First-principles data

## decomposition CHOH* → HCO* + H* over Si-terminated IrSi(011), indexed with b < a < c
harmonic transition-state theory on r²SCAN+rVV10//rev-vdW-DF2 results
remark: the same calculation in rev-vdW-DF2 missed its lab check on barriers
log10 of the forward rate constant in s⁻¹ (200 °C): 9.1
log10 of the forward rate constant in s⁻¹ (300 °C): 9.7
log10 of the forward rate constant in s⁻¹ (400 °C): 10.1
log10 of the backward rate constant in s⁻¹ (300 °C, per site at unit coverages): 0.8

## reaction Mo((CH3)3CN)2(N(CH3)2)2* + O* → Mo(CH3C(CH2)(CH3)N)((CH3)3CN)(N(CH3)2)2* + OH* on Mo(111)
harmonic transition-state theory on rev-vdW-DF2 results
remark: this method missed its lab check on barriers
log10 of the forward rate constant in s⁻¹ (200 °C, per site at unit coverages): 5.5
log10 of the forward rate constant in s⁻¹ (300 °C, per site at unit coverages): 6.8
log10 of the forward rate constant in s⁻¹ (400 °C, per site at unit coverages): 7.7
log10 of the backward rate constant in s⁻¹ (300 °C, per site at unit coverages): 9.1

## the reaction Ru(dmpd)2* → Ru(CH3C(CH)CHC(CH2)CH3)(dmpd)* + H* on Ru(0001) precovered with 5.0 H per nm², 1.59 nm² cell, dmpd: 2,4-dimethylpentadienyl
harmonic transition-state theory on rev-vdW-DF2 results
remark: this method missed its lab check on clean surfaces' barriers; the search may have missed a lower arrangement of the layer; the barrier may be too low, as DFT didn't follow the whole path; no saddle, as the path falls straight to the products; may be too fast, as any rise to the separated fragments isn't counted
log10 of the forward rate constant in s⁻¹ (200 °C): 13.0
log10 of the forward rate constant in s⁻¹ (300 °C): 13.1
log10 of the forward rate constant in s⁻¹ (400 °C): 13.1

## the reaction CHNH2* → CHNH* + H* on Pt(111)
harmonic transition-state theory on optB88-vdW//rev-vdW-DF2 results
remark: the same calculation in rev-vdW-DF2 missed its lab check on barriers
log10 of the forward rate constant in s⁻¹ (200 °C): 4.8
log10 of the forward rate constant in s⁻¹ (300 °C): 6.3
log10 of the forward rate constant in s⁻¹ (400 °C): 7.4
log10 of the backward rate constant in s⁻¹ (300 °C, per site at unit coverages): 5.6

## the reaction HCN* → CH* + N* on Al-terminated γ-TiAl(110)
harmonic transition-state theory on rev-vdW-DF2 results
remark: this method missed its lab check on barriers
log10 of the forward rate constant in s⁻¹ (200 °C): 7.4
log10 of the forward rate constant in s⁻¹ (300 °C): 8.4
log10 of the forward rate constant in s⁻¹ (400 °C): 9.2
log10 of the backward rate constant in s⁻¹ (300 °C, per site at unit coverages): -3.1
log10 of the reaction probability per collision from the gas (300 °C): 0.0

## dissociation step Mo(NH)(PF3)3(ad) → Mo(PF3)3(ad) + NH(ad) on β-Mo2N(001) with mixed Mo/N termination
harmonic transition-state theory on rev-vdW-DF2 results
remark: this method missed its lab check on barriers
log10 of the forward rate constant in s⁻¹ (200 °C): 7.8
log10 of the forward rate constant in s⁻¹ (300 °C): 8.8
log10 of the forward rate constant in s⁻¹ (400 °C): 9.5
log10 of the backward rate constant in s⁻¹ (300 °C, per site at unit coverages): 8.2

## dissociation of adsorbed CH3NH2 into adsorbed CH3NH and H on Co(0001)
harmonic transition-state theory on optB88-vdW//rev-vdW-DF2 results
remark: the same calculation in rev-vdW-DF2 missed its lab check on barriers
log10 of the forward rate constant in s⁻¹ (200 °C): 2.3
log10 of the forward rate constant in s⁻¹ (300 °C): 4.1
log10 of the forward rate constant in s⁻¹ (400 °C): 5.5
log10 of the backward rate constant in s⁻¹ (300 °C, per site at unit coverages): 3.2
log10 of the reaction probability per collision from the gas (300 °C): -3.5

## the reaction CCHCO* → CHC* + CO* on Rh(111)
harmonic transition-state theory on RPBE//rev-vdW-DF2 results
log10 of the forward rate constant in s⁻¹ (200 °C): 10.3
log10 of the forward rate constant in s⁻¹ (300 °C): 11.0
log10 of the forward rate constant in s⁻¹ (400 °C): 11.6
log10 of the backward rate constant in s⁻¹ (300 °C, per site at unit coverages): 3.1

## reaction AlI* → Al* + I* on Al/Ni-terminated NiAl(110) precovered with 3.2 I per nm², simulation cell of 0.94 nm² in the surface plane
harmonic transition-state theory on r²SCAN+rVV10//rev-vdW-DF2 results
remark: the same calculation in rev-vdW-DF2 missed its lab check on clean surfaces' barriers; the barrier may be too high, as the path starts above the reactants' lowest state; an earlier saddle may be higher
log10 of the forward rate constant in s⁻¹ (200 °C): -4.2
log10 of the forward rate constant in s⁻¹ (300 °C): -1.2
log10 of the forward rate constant in s⁻¹ (400 °C): 0.9
log10 of the backward rate constant in s⁻¹ (300 °C, per site at unit coverages): 4.1

## dissociation of adsorbed CH2C(CH)N into CHC(CH)N* and H* on Si-terminated CoSi2(111)
harmonic transition-state theory on optB88-vdW//rev-vdW-DF2 results
remark: the same calculation in rev-vdW-DF2 missed its lab check on barriers
log10 of the forward rate constant in s⁻¹ (200 °C): 2.4
log10 of the forward rate constant in s⁻¹ (300 °C): 4.3
log10 of the forward rate constant in s⁻¹ (400 °C): 5.7
log10 of the backward rate constant in s⁻¹ (300 °C, per site at unit coverages): 8.7

## decomposition PH2* → PH* + H* over Si-terminated PtSi(011), indexed with b < a < c
harmonic transition-state theory on optB88-vdW//rev-vdW-DF2 results
remark: the same calculation in rev-vdW-DF2 missed its lab check on barriers; the barrier may be too low, as DFT didn't follow the whole path
log10 of the forward rate constant in s⁻¹ (200 °C): 3.1
log10 of the forward rate constant in s⁻¹ (300 °C): 4.7
log10 of the forward rate constant in s⁻¹ (400 °C): 5.8
log10 of the backward rate constant in s⁻¹ (300 °C, per site at unit coverages): 3.9

## the reaction CH3CH* → CH3C* + H* on Si-terminated hexagonal MoSi2(10-11)
harmonic transition-state theory on rev-vdW-DF2 results
remark: this method missed its lab check on barriers
log10 of the forward rate constant in s⁻¹ (200 °C): 5.7
log10 of the forward rate constant in s⁻¹ (300 °C): 7.0
log10 of the forward rate constant in s⁻¹ (400 °C): 7.9
log10 of the backward rate constant in s⁻¹ (300 °C, per site at unit coverages): 7.8